DFT results

CH3NCH2 adsorbed on Sc/Si-terminated ScSi(010) (axes c < a < b) by r2SCAN+rVV10//rev-vdW-DF2 (remark: the same calculation in rev-vdW-DF2 missed its lab check; the program warned about an electronic state) → adsorption energy, with more negative values meaning stronger binding -1.85 eV, E_form (ref. CH4(g), NH3(g), H2(g)) 1.64 eV
H* on Rh(111) with 4.0 pre-adsorbed C* per nm², 1.01 nm² cell by RPBE//rev-vdW-DF2 (remark: the same calculation in rev-vdW-DF2 missed its lab check on clean surfaces) → ΔEf (vs. H2(g)) -0.28 eV, adsorption energy difference from the bare surface (positive if weaker) 0.10 eV
H at the coincidence interface of Rh(111) with N-terminated WC-type TaN(0001), one solute atom per 1.00 nm², matched at 16:13 surface cells, rotated by 13.9°, TaN strained by 1.5% and 1.5% by r2SCAN meta-GGA (remark: this method missed its lab check; an idealized interface, with no sites tried inside the TaN; the host has moments that may be an artifact; the fracture surfaces are metastable) → Δ(2γ_int) per solute atom in the Rice-Wang model, solute on the TaN fracture surface (negative = embrittling) -1.32 eV, change in ideal work of separation per unit area on solute segregation, solute remaining on the TaN surface -0.21 J/m^2
layered hexagonal (held flat) AlN with Zn on 8.33% of the cation sites and Si on 8.33% of the cation sites, clamped to the wurtzite phase's (0001) plane at 0% biaxial strain, one quasi-random Al40Zn4Si4N48 cell by DFT-LDA (remark: not checked against measurements) → lattice parameter a 3.084 Å, c-axis length 4.418 Å
(110) surface of MgF2, ligand transfer F* + BCl3 → Cl* + BFCl2, which hands Cl to a top Mg atom (originally bonded to 5 F), 1.58 nm² cell by ωB97M-V//r2SCAN+rVV10 (remark: r2SCAN+rVV10 missed its lab check on barriers; no saddle was found; the ligand ends on another atom) → ΔE‡ relative to the adsorbed state 0.55 eV
single platinum solute atom on a substitutional site 3.1 Å below the (100) surface of tungsten by rev-vdW-DF2 → perpendicular height of platinum measured from the outermost atoms of the clean surface -3.06 Å, deviation of the platinum atom from the regular lattice position 0.04 Å, nearest-neighbor Pt–W distance 2.74 Å, QTAIM charge of Pt -1.11 e, largest atomic displacement in the host lattice 0.08 Å
zinc-blende InP (F-43m), vacancy of In, charge 0, spin 1/2, about Cs symmetry, nucleus: In with 4 P at 2.56 to 2.57 Å, 4.36 Å from the atom with the most spin, mean of 2 alike by HSE06 hybrid DFT (remark: a lower, rearranged state exists; the state is in doubt; the isotropic part lacks core polarization) → A_iso(¹¹⁵In) 203 MHz, anisotropic ¹¹⁵In hyperfine interaction constant b (A∥ = a + 2b) 7.34 MHz
4H-SiC (P63mc), P on C's site next to interstitial C, 4H polytype, charge -1, C1 symmetry, local vibrational mode: the 2nd highest of 2 by r2SCAN meta-GGA → Δω_harm (¹²C→¹³C at defect C) -11.3 cm^-1, ¹²C→¹³C isotope shift of the harmonic frequency for one C atom 1.47 Å from the defect's C -15.0 cm^-1
c-Si, substitutional Co (Co_Si), charge +1, no free-carrier scattering, 1e20 defects/cm³, 300 K, relaxation-time approximation by PBEsol (partly with r2SCAN force constants) + T-matrix and Boltzmann transport (remark: the same calculation in r2SCAN missed its lab check on dopants that give free carriers; from a small supercell, whose images affect the defect strongly; sensitive to a small gap between the defect's levels) → phonon frequency f_50 at 50% of the accumulated κph 1.5 THz, phonon MFP Λ at κ_cum/κL = 50% 1500 nm
NiAl(110) (clean surface), C atom (bonded to 2 H, C and Al; one of 2 alike) of intact adsorbed AlEt3, coverage 1.08 per nm² by r2SCAN on r2SCAN+rVV10 geometries → Bader atomic charge q(C) in the electronic ground state -0.65 e, net Bader charge of the core-ionized carbon atom, core-hole charge included -1.30 e, screening electrons gained by the adsorbate with the core hole (Bader count, which overstates charge transfer) 0.52
one tin atom incorporated on the cobalt sublattice of CoAl at 0.2 Å below the Al/Co-terminated (110) face, Sn relaxes off the site by rev-vdW-DF2 (remark: this method missed its lab check on pure metals; metastable, as the impurity lies lower away from the site) → substitution energy (Sn taken from solid α-Sn, Co returned to ferromagnetic solid Co) 0.01 eV, energy change on moving the impurity to this site from an equivalent site 4.1 Å below the surface -3.97 eV
an extra H atom in amorphous TiSi, in one cell, at the most stable site, with nearby atoms Ti 1.86, Ti 1.89, Ti 1.92, Ti 1.93 Å away, without zero-point energy by r2SCAN meta-GGA (remark: not checked against measurements; a learned potential made the glass) → energy of solution per solute atom at the most favorable site with respect to gas-phase H2 -0.51 eV
clean (110)-oriented RuO2 surface, inhibitor layer of aniline (bound by aniline → C6H6N* + H*), 1.18 nm² cell by optB88-vdW//r2SCAN+rVV10 (remark: r2SCAN+rVV10 missed its lab check on layers' densities and losses; another form of the layer is likelier; its electronic state is in doubt) → mean reaction energy of the molecules added between 0 and 0.9 per nm² -2.39 eV, mean reaction energy of the molecules added between 0.9 and 1.7 per nm² -2.48 eV, mean reaction energy of the molecules added between 1.7 and 2.6 per nm² -1.82 eV
gas-phase dissociation MgH(OEt) → Mg(OEt) + H by B2GP-PLYP-D3(BJ)//ωB97X-D3(BJ) (remark: not checked against measurements) → BDE(0 K) 2.86 eV
amorphous InGaZnO4, O atom (bonded to 2 Ga and 2 Zn; to 2 Ga and 1 Zn without the defect; 3.65 Å from the defect) at interstitial H (charge -1; as a hydroxyl; nearest metals Zn at 2.4 Å, Zn at 2.4 Å, Zn at 2.5 Å, In at 2.7 Å and Ga at 2.8 Å) by HSE06 on r2SCAN geometries (remark: such values missed their lab check; a learned potential made the glass; metals trap two of the electrons, and in HSE06 such forms are almost never as stable as charge +1; includes a lasting rearrangement of the glass) → oxygen-17 quadrupolar coupling C_Q -2.85 MHz
conversion of adsorbed Ti(N(CH3)2)2Cl2 and Al(CH3)2Cl species into adsorbed Ti(N(CH3)2)2Cl and Al(CH3)2Cl2 species on γ-TiAl(110) with Al termination by harmonic transition-state theory on RPBE//rev-vdW-DF2 (remark: may include the slab's own magnetism; close to its periodic image, so may depend on the cell's size; further bonds break past the saddle) → common logarithm of the rate constant of the forward reaction in s⁻¹ per site, at 200 °C and unit coverages 1.3, common logarithm of the rate constant of the forward reaction in s⁻¹ per site, at 300 °C and unit coverages 3.3, common logarithm of the rate constant of the forward reaction in s⁻¹ per site, at 400 °C and unit coverages 4.7, log₁₀(k_−1/s⁻¹), reverse step, per site with θ = 1 for each reacting adsorbate, T = 300 °C -1.2
H at the Rh(111)/TiN(111) coincidence interface with N-terminated TiN, one solute atom per 1.00 nm², matched at 16:13 surface cells, rotated by 13.9°, TiN strained by -0.4% and -0.4% by GGA-PBEsol (remark: the same calculation in r2SCAN missed its lab check; an idealized interface, with no sites tried inside the TiN) → Δ(2γ_int) per solute atom in the Rice-Wang model, solute on the TiN fracture surface (negative = embrittling) -1.57 eV
ordered Hf0.5Zr0.5O2 (P-1), As dopant on a Hf site (As_Hf), an ordered alloy by r2SCAN with HSE06 band edges (remark: such peaks were too low in GaN; this method missed its lab check on levels) → emission peak energy for radiative electron capture in charge state +1 0.94 eV
HfSiO4 (I41/amd), H diffusing interstitially, path: the lowest for long-range travel, charge -1 by HSE06 hybrid DFT (remark: not checked against measurements) → ΔP_min, lowest principal value of the transition-state elastic dipole tensor less the orientational average of the ground-state one (P > 0 for expansion) -6.4 eV, second-largest eigenvalue of the migration dipole tensor P_sad − ⟨Pgs⟩, ground state averaged over its orientations, positive sign for dilation -1.6 eV, max. principal value of the migration dipole tensor, transition state minus orientational average of the ground state (> 0 for expansion) 4.1 eV
Na dissolved interstitially in low-k organosilicate glass (SiCOH) with two CH3 groups for every three Si, charge +1, Fermi level at mid-gap, mean over cells' lowest sites by r2SCAN meta-GGA (remark: not checked against measurements; the glass is a bond-switching model) → solution energy relative to bulk Na -1.38 eV, solution energy relative to a free sodium atom -2.46 eV
gas-phase dissociation n-C5H12 → nBu + CH3, parent molecule: pentane by ωB97M-V//ωB97X-D3(BJ) (remark: not checked against measurements) → BDE(0 K) 3.78 eV
amorphous In-Ga-Zn oxide (In:Ga:Zn = 1:2:1), O atom (neighbours Ga at 1.85 Å (which has 3 O), Ga at 1.86 Å (4 O), Zn at 1.99 Å (4 O); 2.88 Å from the defect) at an O vacancy (charge +1; the missing O was bonded to 1 In, 2 Ga and 1 Zn; nearest metals Ga at 1.8 Å, In at 2.4 Å, Ga at 2.4 Å, Zn at 2.4 Å and Ga at 3.5 Å) by HSE06 on r2SCAN geometries (remark: not checked against measurements; a learned potential made the glass; this form is never the stable one in HSE06) → isotropic hyperfine interaction constant of the ¹⁷O nucleus -47.5 MHz, ¹⁷O hyperfine coupling Axx (smallest-magnitude principal value) -34.2 MHz, principal value of A(¹⁷O) with the second-largest magnitude -34.4 MHz, ¹⁷O hyperfine principal value (largest in magnitude) -73.7 MHz
reaction of surface-bound MoNCl with one hydrogen adatom that leaves MoN and HCl adsorbed on the Mo/N-terminated (001) face of beta-phase Mo2N by harmonic transition-state theory on r2SCAN+rVV10//rev-vdW-DF2 (remark: the same calculation in rev-vdW-DF2 missed its lab check on barriers; probably too high; only an estimate, as no saddle converged) → common logarithm of the rate constant of the forward reaction in s⁻¹ per site, at 200 °C and unit coverages -32.3, common logarithm of the rate constant of the forward reaction in s⁻¹ per site, at 300 °C and unit coverages -24.2, common logarithm of the rate constant of the forward reaction in s⁻¹ per site, at 400 °C and unit coverages -18.5, log₁₀(k_−1/s⁻¹), reverse step, per site with θ = 1 for each reacting adsorbate, T = 300 °C -0.6
SiO2(101) surface (α-cristobalite) bearing 4.9 OH/nm² as single silanols, reaction O-Ru(EtCp)* + H2 → O-RuH* + EtCpH (co-reactant's ligand exchange; following O-H* + Ru(EtCp)(dmpd) → O-Ru(EtCp)* + Hdmpd; the grafted Ru is bonded to one O and one OH of the surface; dmpd = 2,4-dimethylpentadienyl), 1.63 nm² cell by r2SCAN+rVV10 (remark: the reference surface relaxed to a lower form; the saddle covers only part of the step) → ZPE correction to the activation barrier, relative to the adsorbed state -0.03 eV, zero-point energy correction to the transition-state energy relative to the separated reactants 0.13 eV
the reaction Mo((CH3)3CN)2(N(CH3)2)2* + O* → Mo((CH3)3CN)2(CH3NCH2)(N(CH3)2)* + OH* on Mo(110) by RPBE//rev-vdW-DF2 → ETS − EIS, with the reactants adsorbed separately as the initial state 1.54 eV
bare Ru(0001), S atom (bonded to 3 Ru of the surface) of reacted H2S (split into S (on Ru) and 2 × H (on Ru)), coverage 0.99 per nm² by r2SCAN on r2SCAN+rVV10 geometries (remark: other products may be lower) → Bader atomic charge q(S) in the electronic ground state -0.42 e, net Bader charge of the core-ionized sulfur atom, core-hole charge included -0.42 e, screening electrons gained by the adsorbate with the core hole (Bader count, which overstates charge transfer) 0.99
dissociative ionization of gas-phase RhH(PF3)2 by electron impact to give Rh(PF3)2⁺ + H + 2e⁻ by r2SCAN-D4//ωB97X-D3(BJ) (remark: not checked against measurements) → thermodynamic threshold (T = 0 K) 10.25 eV
h-BN-like bulk AlN (layers kept flat) with 50 cat.% Sc overall and alternating Sc-containing and Sc-free basal planes, stress-free, Al24Sc24N48 cell by HSE06 on r2SCAN+rVV10 geometries (remark: not checked against measurements) → energy above the wurtzite phase 60.8 meV per formula unit
hydrogenated a-Si containing 10 atomic percent hydrogen (represented by H12Si108), reaction Si-H + H2 → Si-H + H2 of one molecule with one Si-H bond, at one 1.5 Å bond picked for a low transition state, with the attacked Si bonded to 1 H and 3 Si, and the leaving H to 1 Si by PBE0-D3(BJ) on r2SCAN+rVV10 geometries (remark: a learned potential made the glass) → calculated Eg(Γ) before the molecule arrives 2.44 eV, calculated Eg(Γ) of the cell in the reactant complex 2.40 eV, calculated Γ-point band gap of the product supercell 2.44 eV
bcc Mo(110)/melt-quenched TaN/bcc Mo(110) junction with a TaN thickness of about 20 Å, the lowest in energy of 3 small samples, listed from the bottom up, close-packed rows parallel by r2SCAN meta-GGA (remark: a learned potential made the glass) → mean Bader charge of the interlayer's N atoms -1.68 e, mean Bader charge of the interlayer's Ta atoms 1.60 e
an intermediate of the gas-phase ligand exchange AlF3 + BCl3 → AlClF2 + BCl2F, singlet, with both the old and the new bonds by ωB97X-D3(BJ) → Al-F bond length (bond that breaks during the reaction) 1.83 Å, Al-F MBO (bond broken on reaction) 0.58, B-Cl bond length (bond that breaks during the reaction) 2.06 Å, B-Cl MBO (bond broken on reaction) 0.68, r_Al–Cl (bond formed during the reaction) 2.21 Å, MBO(Al–Cl) for the bond formed during the reaction 0.79
SiO2 on Si3N4, Si atom (bonded to 4 N at 1.72 to 1.79 Å; 1.4 Å into the amorphous Si3N4 from the interface) in a stack by HSE06 hybrid DFT (remark: one small model of the interface) → IAO atomic charge of silicon in the electronic ground state 1.47 e